Computed values

| Crystal | Space group | Method | Result |
|---|---|---|---|
| FeBaSi3 | I4mm | r²SCAN | interband ε2 (3 eV) 15; interband ε2 (5 eV) 11 |
| AgZr2HfN | P4/mmm | r²SCAN | interband ε2 (3 eV) 17; interband ε2 (5 eV) 5.5 |
| Ca2Cu4ZnSi3 | P-4m2 | r²SCAN | interband ε2 (0.5 eV) 74; interband ε2 (0.75 eV) 35; interband ε2 (1 eV) 24; interband ε2 (1.25 eV) 18; interband ε2 (1.5 eV) 16; interband ε2 (2 eV) 10 |
| Pt3RhBa2Sb4 | P-4m2 | r²SCAN | interband ε2 (3 eV) 8.0; interband ε2 (5 eV) 8.3 |
| BiBa3Te2O9 | P-3m1 | r²SCAN | interband ε2 (3 eV) 3.1; interband ε2 (5 eV) 3.7 |
| YMg3Ag | P21/m | r²SCAN | interband ε2 (0.5 eV) 95; interband ε2 (0.75 eV) 74; interband ε2 (1 eV) 43; interband ε2 (1.25 eV) 27; interband ε2 (1.5 eV) 22; interband ε2 (2 eV) 17 |
| In2Se3 | R-3c | r2SCAN+rVV10 | interband ε2 (0.5 eV) 1.2; interband ε2 (0.75 eV) 1.4; interband ε2 (1 eV) 1.7; interband ε2 (1.25 eV) 2.0; interband ε2 (1.5 eV) 2.1; interband ε2 (2 eV) 2.4 |
| In14SnBi | P4/mmm | r²SCAN | interband ε2 (0.5 eV) 217; interband ε2 (0.75 eV) 91; interband ε2 (1 eV) 51; interband ε2 (1.25 eV) 37; interband ε2 (1.5 eV) 32; interband ε2 (2 eV) 18 |
| PbAuSm | P6_3/mmc | r²SCAN | interband ε2 (3 eV) 13; interband ε2 (5 eV) 9.5 |
| In3ZnCa3Ge2 | P-62m | r²SCAN | interband ε2 (0.5 eV) 10; interband ε2 (0.75 eV) 15; interband ε2 (1 eV) 29; interband ε2 (1.25 eV) 39; interband ε2 (1.5 eV) 33; interband ε2 (2 eV) 33 |
| Ga5Ni2Ca | Immm | r²SCAN | interband ε2 (0.5 eV) 42; interband ε2 (0.75 eV) 40; interband ε2 (1 eV) 46; interband ε2 (1.25 eV) 35; interband ε2 (1.5 eV) 30; interband ε2 (2 eV) 20 |
| La2Pt4Ge3Bi | P-4m2 | r²SCAN | interband ε2 (0.5 eV) 68; interband ε2 (0.75 eV) 35; interband ε2 (1 eV) 26; interband ε2 (1.25 eV) 23; interband ε2 (1.5 eV) 21; interband ε2 (2 eV) 12 |